Simulation summary

a C dangling bond (backed by three Si, a C adatom over a second-layer C) with added OH near the interface of SiO2 on the polar faces of 4H-SiC, 0.4 Å into the amorphous SiO2 from interface 1, the Si face, (0001), of 4H-SiC against SiO2
functional: HISS
remark: one site in one model; the site was built around H, so may be tight; a lower structure may be missing; its depth differs with its charge; not checked against measurements
passivation reaction energy (negative if exothermic) exchanging atoms with O2 molecules and H2 molecules (Fermi level at mid-gap of 4H-SiC): -2.91 eV
passivation energy using H2O, liberating 1/2 H2, negative when exothermic, with EF at gap centre of 4H-SiC: -0.15 eV

non-crystalline Ga-Zn oxide of metal composition Ga:Zn = 2:1, Ga atom (bonded to 4 O; to 5 O without the defect; 2.45 Å from the defect) at an O vacancy (charge +2; the missing O was bonded to 3 Ga and 1 Zn; nearest metals Ga at 2.4 Å, Ga at 2.4 Å, Ga at 2.5 Å, Zn at 2.7 Å and Zn at 3.0 Å)
functional: r2SCAN
remark: not checked against measurements; a learned potential made the glass; includes a lasting rearrangement of the glass; without the cell's charged background, about 0.2 eV higher per unit of positive charge; with the core hole its sign may differ
initial-state Ga 1s core-level shift (CLS) from the mean Ga binding energy in the defect-free film: 0.40 eV
initial-state Ga 1s core-level shift (CLS) from the same atom's binding energy in the pristine structure: 0.21 eV

PtAl2 in Fm-3m, no. 225, rearranged defect that replaces one Al with C
functional: LAK + defect scattering theory
remark: not checked against measurements; less reliable, as a host atom has left its site
Δρ0/c in the dilute limit: 14.9 μΩ cm per at.%

α-Al2O3 in R-3c, no. 167, Mg–vacancy complex (Mg(Al)–V(O)), net magnetization 0 μB (q = +1), 1 μB (q = 0)
functional: r2SCAN
remark: such energies were too low in their lab check
vertical transition energy for radiative electron capture, initial charge state +1: 2.53 eV
vertical defect-to-conduction-band transition energy, initial charge 0: 5.62 eV
vertical luminescence energy for valence-band hole capture, initial defect charge 0: 1.53 eV
E_abs for hole photoemission to the valence band from q = +1 (vertical): 4.62 eV